Q: What does GFN1-xTB (tight binding) give for BN [Fmm2] (-3% axial strain along [010] at fixed cross-section) (remark: doubtful)?
A: The hole mass (harmonic mean over directions) is 1.373 m_e.

Q: What does r2SCAN give for Rb2Y2S3O [Pm]?
A: The mean distance from the Rb site to its first shell of neighbours is 3.211 Å.

Q: What does PBEsol give for HfGeN2 [P4/mmm]?
A: The bulk modulus is 205 GPa.

Q: What does PBE+D3(BJ) give for WMo3S8 [Cm] (+2% uniaxial strain along [010], other dimensions held)?
A: The mean distance to the nearest neighbour is 2.399 Å, the shortest distance from W to its first shell of neighbours is 2.397 Å and the longest distance from W to its first shell of neighbours is 2.416 Å.

Task: estimate the SevenNet-l3i5+D3(BJ) (machine-learned potential) result for K3Cl2I [P-6m2].
Answer: shear modulus (Hill average) 7.32 GPa, Young's modulus (Hill average) 18.95 GPa, elastic constant C11 23.15 GPa, elastic constant C12 12.03 GPa, elastic constant C13 9.27 GPa and elastic constant C33 31.24 GPa

Task: estimate the r²SCAN+D4 result for InGaN2 [P-4m2] (-0.5% biaxial strain in the (001) plane).
Answer: volume 13 Å³ per atom

Task: estimate the SevenNet-0 (machine-learned potential) result for KSrFe4As4 [C2/m].
Answer: bulk modulus 55 GPa

Task: estimate the PBEsol result for FeCo6 [R-3m] (biaxial ε_∥ = -0.75%, (0001) plane).
Answer: lattice constant a 2.439 Å, lattice constant c 42.41 Å, density 9.334 g/cm³, mean distance to the nearest neighbour 2.439 Å, shortest distance from Fe to its first shell of neighbours 2.439 Å and longest distance from Fe to its first shell of neighbours 2.493 Å

Task: estimate the rev-vdW-DF2 result for Sn2Ge2SeTe3 [Pm] ([100] axis strained uniaxially by -2.25%).
Answer: volume 29 Å³ per atom

Q: What does HSE06@PBE give for GaBAl4N6 [Cm]?
A: The theoretical band gap is 5.3 eV.

Task: estimate the PBEsol result for ordered Ge0.7Si0.3 [R3m].
Answer: hole mass (harmonic mean over directions) 0.070 m_e

Q: What does PET-OMat-S (machine-learned potential) give for Cr2Fe2Ni [Fmm2]?
A: The bulk modulus is 176 GPa.